DFT results

Compound  Symmetry  Case  Theory  Defect formation energy [eV]
Cs2LiCrI6  P-3m1  neutral I interstitial, 30-atom cell, from the pure elements  GGA-PBEsol  1.08